Simulation summary

[r²SCAN+rVV10] film of Pt(111) on BaAg₅(0001): work of separation (WoS) = 3.06 J/m², shortest interfacial contact distance = 2.62 Å, work function difference (Pt minus BaAg₅) = 2.78 eV
[r²SCAN+rVV10] Ir(111) on BeAl2O4(101) (olivine structure) (remark: this method failed a lab check: a work of adhesion's change between two substrates): interfacial cleavage energy = 1.25 J/m², work of adhesion Wad (at most 2γ_metal) = 1.25 J/m², contact angle = 125 degrees
[r²SCAN+rVV10] film of ZrSe₂(0001) on Sr₄As₂O(001): work of separation (WoS) = 0.646 J/m², shortest interfacial contact distance = 3.16 Å, interfacial dipole = 1.67 eV
[r²SCAN+rVV10] film of CuAl₂(110) on Ta(110): work of separation (WoS) = 3.91 J/m², shortest interfacial contact distance = 2.67 Å, work function difference (CuAl₂ minus Ta) = -0.442 eV
[r²SCAN+rVV10] film of FeNi₃(110) on Lu₂O₃(110) (remark: this method failed a lab check: work of separation): work of separation (WoS) = 2.24 J/m²
[r²SCAN+rVV10] film of RuSb₂(010) on GeSb₂Te₄(0001): work of separation (WoS) = 0.329 J/m², shortest interfacial contact distance = 3.16 Å, interfacial dipole = 0.171 eV
[r²SCAN+rVV10] film of Sb(01-15) on perovskite CaSnO₃(010) (remark: this method failed a lab check: work of separation): work of separation (WoS) = 0.563 J/m²
[r²SCAN+rVV10] film of Mo₅Si₃(100) on ZnSb₂O₆(100) (remark: this method failed a lab check: work of separation): work of separation (WoS) = 3.66 J/m²
[r²SCAN+rVV10] film of YIr₂(110) on GeS(001) (remark: this method failed a lab check: work of separation): work of separation (WoS) = 2.50 J/m²
[r²SCAN+rVV10] film of Ni(001) on rhombohedral perovskite-type LaAlO₃(10−10) (remark: this method failed a lab check: a work of adhesion's change between two substrates): interfacial cleavage energy = 1.46 J/m², work of adhesion Wad (at most 2γ_metal) = 1.46 J/m², contact angle = 120 degrees
[r²SCAN+rVV10] film of Ta₂C(01-11) on BeTe(110) (remark: this method failed a lab check: work of separation): work of separation (WoS) = 1.66 J/m²
[r²SCAN+rVV10] film of Pd₁₃Te₃(111) on Au(111): work of separation (WoS) = 2.51 J/m², shortest interfacial contact distance = 2.65 Å, work function difference (Pd₁₃Te₃ minus Au) = -0.461 eV
[r²SCAN+rVV10] film of LaTaO₄(001) on CaPtF₆(01-12): work of separation (WoS) = 0.804 J/m², shortest interfacial contact distance = 2.23 Å, interfacial dipole = -0.638 eV
[r²SCAN+rVV10] film of AgGaTe₂(110) on PbSe(110): work of separation (WoS) = 0.733 J/m², shortest interfacial contact distance = 2.42 Å, interfacial dipole = 0.559 eV
[r²SCAN+rVV10] film of Tc(10-10) on BiPO₄(0001) (remark: this method failed a lab check: work of separation): work of separation (WoS) = 1.76 J/m²
[r²SCAN+rVV10] P63/mmc Hf3Al3C5(0001) on Fm-3m Cu(111): work of separation (WoS) = 3.16 J/m², shortest interfacial contact distance = 2.42 Å, work function difference (Hf₃Al₃C₅ minus Cu) = -1.96 eV